DFT results

With Ziman's formula (on r2SCAN's electron-phonon coupling, with PBEsol's spin-orbit correction), we obtain for In3Te2Se2 [C2/m] a d ln ρe-ph/dT at T = 300 K (r2SCAN, SOC-corrected where applicable) of 0.341 % per K. With DFT (r2SCAN), we obtain for a (023) slab of Ta4CoC2 [Cmcm] (NSP calculation) a surface energy σ of 2.83 J m-2. With DFT (r2SCAN), we obtain for cubic TaN a width of the hyperbolic energy window of 0.00 eV, a chroma in the L*a*b* color space of 2, a CIELAB lightness of 96.3, a redness (a*) of 2, a minimum plasma frequency over polarization directions of 10.99 eV and an intermediate principal plasma energy normalized to the largest of 1. With DFT (r2SCAN), we obtain for Cu5GeP [P4/mmm] a net magnetization of 0.00 μB/atom. Calculations on ZrNi4P2 [P42/mnm] with DFT (r2SCAN) yield a r2SCAN resistivity of a square wire of width 8 nm at 300 K, including any spin-orbit correction of 48.8 μΩ-cm, a Drude relaxation time at 300 K (r2SCAN, with any spin-orbit correction) of 10.1 fs, a phonon contribution to the resistivity at 77 K from Ziman's formula with the r2SCAN functional and any spin-orbit coupling (SOC) correction of 5.14 μΩ-cm, an ωp (r2SCAN + SOC correction, if any) of 3.35 eV, a d ln ρe-ph/dT at T = 300 K (r2SCAN, SOC-corrected where applicable) of 0.384 % per K and a resistivity anisotropy ρ_max/ρ_min (r2SCAN, with any spin-orbit correction) of 1.27. With phonons at Γ and the response to a field (r2SCAN+rVV10), we obtain for Rb4P2Se9 [C2/c] an εs (AMSET input) of 7.5 and an effective POP energy of 11 meV. Calculations on MgInF5 [C2/c] with hybrid DFT (HSE06) yield a theoretical smallest direct band-gap energy Eg,dir of 7.08 eV. Calculations on HgZnS2 [R3m] with DFT (r2SCAN) yield an ε∞ (r2SCAN) of 7.16. Measurements on Ba3Cr2O8 (R-3m) find a density of 5.25 g/cm³ (hexagonal, 298 K). With DFT (r2SCAN), we obtain for Ba3Cr2O8 [R-3m] a mass density of 5.25 g/cm^3, an E_compound − E_competing phases of -35 meV per atom and a cohesive energy Ec of 5.48 eV/atom. With DFT (r2SCAN), we obtain for a (001) slab of MnPd2 [Pnma] a workfunction of 4.21 eV. Calculations on ZnBe3Te4 [P-43m] with phonons at Γ and the response to a field (r2SCAN+rVV10) yield an εs (AMSET input) of 8.8 and an effective POP energy of 42 meV. With DFT (r2SCAN), we obtain for LaZnPO [P4/nmm] a BTE-calculated LTC along the a axis at 300 K using r2SCAN of 10.03 W/mK, a r2SCAN lattice thermal conductivity κL in the b direction at 300 K from the phonon Boltzmann equation of 10.03 W/mK, a r2SCAN BTE lattice thermal conductivity along c at 300 K of 3.74 W/mK, a r2SCAN BTE mean free path Λ50 at 50% thermal conductivity accumulation at 300 K of 30.5 nm, an average lattice thermal conductivity κL at 300 K without isotope scattering (Boltzmann transport equation, r2SCAN) of 8.04 W/mK and a Γ_4ph/Γ_total of heat-carrying phonons at 300 K (r2SCAN, BTE) of 7.0 %. Calculations on AgSn2Se3 [Immm] with Ziman's formula (on r2SCAN's electron-phonon coupling, with PBEsol's spin-orbit correction) yield a d ln ρe-ph/dT at T = 300 K (r2SCAN, SOC-corrected where applicable) of 0.343 % per K. Calculations on CuZn2GaTe4 [I-42m] with DFT (r2SCAN) yield a BTE-calculated LTC along the a axis at 300 K using r2SCAN of 12.27 W/mK, a r2SCAN lattice thermal conductivity κL in the b direction at 300 K from the phonon Boltzmann equation of 12.27 W/mK, a r2SCAN BTE lattice thermal conductivity along c at 300 K of 12.13 W/mK, a r2SCAN BTE mean free path Λ50 at 50% thermal conductivity accumulation at 300 K of 183.9 nm, an average lattice thermal conductivity κL at 300 K without isotope scattering (Boltzmann transport equation, r2SCAN) of 12.53 W/mK and a Γ_4ph/Γ_total of heat-carrying phonons at 300 K (r2SCAN, BTE) of 15.0 %. With hybrid DFT (HSE06), we obtain for LuRuH3 [Cmcm] a theoretical band-gap energy of 0.92 eV. Calculations on BaMg10Ag2 [Fmmm] with DFT (r2SCAN) yield a ΔEf of -0.09 eV/atom.